DFT results

Q: What does CAM-B3LYP give for NaAlNH (P63mc, hexagonal)?
A: The C33 is 121.9 GPa, the C44 is 45.01 GPa, the ν_VRH is 0.214, the isotropic aggregate VP is 8.573 km/s, the transverse sound velocity vt of the polycrystalline aggregate is 5.173 km/s and the Debye temperature from elastic wave velocities is 762.1 K.

Q: What does PBEsol give for FrCsAt2 (P4/mmm, tetragonal)?
A: The C33 is 22.15 GPa, the C44 is 6.91 GPa, the ν_VRH is 0.248, the isotropic aggregate VP is 1.829 km/s, the transverse sound velocity vt of the polycrystalline aggregate is 1.059 km/s and the Debye temperature from elastic wave velocities is 94.88 K.